Calculated properties

diamond cubic Si (Fd-3m), Au on Si's site next to interstitial Li, charge +1, spin 3/2, about C3v symmetry, nucleus: Au with 4 Si at 2.42 to 2.47 Å and 1 Li at 2.47 Å, part of the defect and with the most spin | DD-PBE0 on HSE06 geometries (remark: the ground state is unsure) | net unpaired spin inside the atomic Voronoi polyhedron 0.418 electrons
low-density amorphous SiO2, one NO molecule, one amorphous cell, at the diffusion path's bottleneck, nearest atom 3.23 Å from its center in the gas-free matrix, minimum penetrant–matrix distance N–O 3.22 Å | rev-vdW-DF2 on r2SCAN+rVV10 geometries (remark: not checked against measurements; the glass is a bond-switching model; the search can miss sites where the gas takes an electron or reacts; the top is approximate, as no saddle converged) | permeation barrier (highest point on the lowest-barrier path through the glass, relative to the free gas) -0.18 eV | diffusion activation energy ED (maximum along the most favourable pathway through the glass, measured from the most stable site) 0.08 eV